First-principles data

Q: What does HSE06 give for In1 S3 in C2?
A: The magnetic moment is 0.00 μB/atom.

Task: estimate the r²SCAN result for lutetium hexaboride (LuB6) in Pm-3m.
Answer: magnetic moment 0.00 μB/atom

Task: estimate the r²SCAN result for Pb8 Rb6 Tl1 in R-3.
Answer: magnetic moment 0.00 μB/atom

Q: What does r²SCAN give for Al5 Ir1 Mg3 in P-62m?
A: The magnetic moment is 0.00 μB/atom.

Task: estimate the r²SCAN result for ordered Mg0.5Cd0.5SnP2 in I-42m.
Answer: magnetic moment 0.00 μB/atom

Task: estimate the r²SCAN result for Y2MgGa2 in P4/mbm.
Answer: magnetic moment 0.00 μB/atom

Q: What does r²SCAN give for KNa(IO3)2 in Pc?
A: The magnetic moment is 0.00 μB/atom.

Q: What does r2SCAN+U give for Li4 O5 W1 in P-1?
A: The magnetic moment is 0.00 μB/atom.

Task: estimate the r2SCAN+rVV10 result for Au2 Ba1 O16 S4 in I422.
Answer: magnetic moment 0.00 μB/atom

Task: estimate the r2SCAN+D4 result for C1 I2 Lu2 in P-3m1.
Answer: magnetic moment 0.00 μB/atom

Q: What does r²SCAN give for Pb6 Th1 Y1 in Fm-3m?
A: The magnetic moment is 0.00 μB/atom.

Q: What does r²SCAN give for MgTi2O3 in R-3m?
A: The magnetic moment is 0.00 μB/atom.

Q: What does r2SCAN+rVV10 give for Bi1 Ca1 I1 S2 in C2/m?
A: The magnetic moment is 0.00 μB/atom.

Q: What does r²SCAN give for α-cuprous tetrachloroaluminate?
A: The magnetic moment is 0.00 μB/atom.

Q: What does r²SCAN give for Br2 Fr1 H1 in C2/m?
A: The magnetic moment is 0.00 μB/atom.

Q: What does PBEsol give for Ge1 Li4 Zn3 in P-4m2?
A: The magnetic moment is 0.00 μB/atom.

Task: estimate the r²SCAN result for Rh6BiAs4 in P-6m2.
Answer: magnetic moment 0.00 μB/atom

Q: What does r2SCANh give for BaSb2Te2S2 in Pnma?
A: The magnetic moment is 0.00 μB/atom.

Task: estimate the r²SCAN result for K2NiH2 in Fdd2.
Answer: magnetic moment 0.00 μB/atom

Task: estimate the r2SCAN+rVV10 result for Hf3 N1 Pd1 in Cmcm.
Answer: magnetic moment 0.00 μB/atom

Q: What does r²SCAN give for Y6WO12 in R-3?
A: The magnetic moment is 0.00 μB/atom.

Task: estimate the HSE06 result for B3 C2 Ca1 N1 in Amm2.
Answer: magnetic moment 0.00 μB/atom

Task: estimate the r²SCAN result for Li2WO4·H2O in P1.
Answer: magnetic moment 0.00 μB/atom

Q: What does r2SCAN+rVV10 give for HgCl in I4/mmm?
A: The magnetic moment is 0.00 μB/atom.

Q: What does r2SCAN+rVV10 give for Ba1 H1 Mg1 Si1 in P4/nmm?
A: The magnetic moment is 0.00 μB/atom.

Task: estimate the r²SCAN result for aluminum orthotantalate (AlTaO4) in I4_1md.
Answer: magnetic moment 0.00 μB/atom

Task: estimate the r²SCAN result for Li2BeSiO4 in I-42m.
Answer: magnetic moment 0.00 μB/atom

Q: What does r2SCAN+rVV10 give for CsBeBr3 in Immm?
A: The magnetic moment is 0.00 μB/atom.

Q: What does HSE06 give for Cu1 Rb2 Sb1 in Cmcm?
A: The magnetic moment is 0.00 μB/atom.

Q: What does r²SCAN give for Rh1 Sr1 Tl3 in Pm-3m?
A: The magnetic moment is 0.00 μB/atom.

Task: estimate the HSE06+D3 result for Cl1 F1 O2 Sb2 in Cm.
Answer: magnetic moment 0.00 μB/atom

Q: What does r2SCAN+rVV10 give for F4 O1 Tl1 V1 in C2?
A: The magnetic moment is 0.00 μB/atom.